Compound  Case  Method  Remark  Core-level W 4f7/2 binding energy (from the Fermi level, calibrated to one measured line) [eV]  Core-level W 4f7/2 binding-energy shift (relative to the substrate's own line) [eV]  Initial-state part of the W 4f7/2 shift (relative to the substrate's own line) [eV]  Final-state (screening) part of the W 4f7/2 shift (relative to the substrate's own line) [eV]
bare W(110) surface  surface W atom (bonded to H and 10 W; level with the adsorbate-free surface's top heavy atom; one of 3 alike) beside adsorbed atomic H, coverage 0.88 per nm²  r²SCAN ΔSCF on r²SCAN+rVV10 geometries  its lab check passed, but had no case like this  31.23  -0.16  0.02  -0.18